Computed values

- RuO2 adsorption on Ru/Si-terminated CsCl-type RuSi(110): r2SCAN+rVV10//rev-vdW-DF2 (remark: the same calculation in rev-vdW-DF2 missed its lab check; the surface itself rearranges) binding energy to the surface (negative if bound) -5.26 eV, formation energy w.r.t. Ru(s) + H2O(g) + H2(g) 1.24 eV
- AlCl3 on hydroxylated wz-ZnO(10-10) (3.0 terminal OH, 3.0 bridging OH, 3.0 H2O per nm²), 0.75 intact molecules per nm²: RPA+rSE@PBEsol//r2SCAN+rVV10 (remark: not checked against measurements; counts from the monomer, though the vapour can be largely dimers; a bond of the surface opens) ΔE_ads (negative means binding) -2.53 eV
- CO2_ads on cobalt (0001): optB88-vdW//rev-vdW-DF2 (remark: the same calculation in rev-vdW-DF2 missed its lab check) binding energy to the surface (negative if bound) -0.21 eV, formation energy E_f with respect to gaseous H2O, CH4 and H2 1.66 eV
- EtSH adsorbed on Si(100)-(2×1), with one Cl on each dimer atom, 0.85 intact molecules per nm²: r2SCAN+rVV10 (remark: not checked against measurements) ΔE_ads (negative means binding) -0.27 eV
- cymene adsorbed on Ru(0001), cymene: p-cymene: rev-vdW-DF2 (remark: this method missed its lab check) binding energy to the surface (negative if bound) -2.75 eV, E_form using CH4 gas and H2 gas as references 5.86 eV
- RhH(PF3)4 on P/Rh(111) at an P precoverage of 5.1 atoms/nm², A = 1.57 nm²: RPBE//rev-vdW-DF2 (remark: the same calculation in rev-vdW-DF2 missed its lab check on clean surfaces) binding energy to the surface (negative if bound) 0.33 eV
- C2H2(ads) on a-HfO2, OH site density 6.7 /nm², 0.84 intact molecules per nm²: HSE06-D3//r2SCAN+rVV10 (remark: not checked against measurements; one small patch, and a learned potential made the glass) ΔE_ads (negative means binding) -0.62 eV
- CH3C(CH3)C(CH3)CH3 adsorbate on RuAl(100), Al-terminated: optB88-vdW//rev-vdW-DF2 (remark: the same calculation in rev-vdW-DF2 missed its lab check) binding energy to the surface (negative if bound) -0.76 eV, E_form using CH4 gas and H2 gas as references 3.70 eV
- NH2 adsorbed on bare bixbyite-structured In2O3(111), 0.56 intact molecules per nm²: r2SCAN+rVV10 (remark: not checked against measurements; a self-trapped state could be lower; the gap nearly closes, so it's sensitive to the cell and method; a bond of the surface opens) ΔE_ads (negative means binding) -1.44 eV
- TiCl4 on GaN(0001) terminated by a 3:1 mix of OH and H2O on the top Ga atoms, 0.95 intact molecules per nm²: RPA+rSE@PBEsol//r2SCAN+rVV10 (remark: not checked against measurements; partly dissociated, with a bond stretched by over 18%; the slab has an unscreened polarization field; the surface is metastable, as it has a lower form; a bond of the surface opens) ΔE_ads (negative means binding) -1.56 eV
- SiH4 adsorbed on an α-cristobalite SiO2(101) slab carrying 4.9 F per nm², 0.61 intact molecules per nm²: r2SCAN+rVV10 (remark: not checked against measurements) ΔE_ads (negative means binding) -0.20 eV
- HexSH adsorbed on bare Cu(111), coverage 0.67 per nm², intact: rev-vdW-DF2 (remark: the same calculation in r2SCAN+rVV10 missed its lab check) ΔE_ads (negative means binding) -1.14 eV
- hexafluorobutadiene adsorbed on fluorinated α-Al2O3(0001), with 15.3 bridging F per nm², 0.73 intact molecules per nm²: rev-vdW-DF2//r2SCAN+rVV10 (remark: not checked against measurements) ΔE_ads (negative means binding) -0.29 eV
- Ni(acac)2 adsorbed on Ni/Si-terminated NiSi(111) precovered with 2.6 Si per nm², 1.54 nm² cell, acac: acetylacetonate: optB88-vdW//rev-vdW-DF2 (remark: the same calculation in rev-vdW-DF2 missed its lab check on clean surfaces) binding energy to the surface (negative if bound) -1.84 eV
- HF adsorbed on tetragonal MoSi2(110) with mixed Mo/Si termination: optB88-vdW//rev-vdW-DF2 (remark: the same calculation in rev-vdW-DF2 missed its lab check) binding energy to the surface (negative if bound) -0.37 eV
- SiMe3(OEt) adsorbed on hydroxylated anatase TiO2(001), with 4.7 terminal OH per nm², coverage 0.78 per nm², intact: rev-vdW-DF2//r2SCAN+rVV10 (remark: not checked against measurements; the real surface's reconstruction is left out) ΔE_ads (negative means binding) -0.84 eV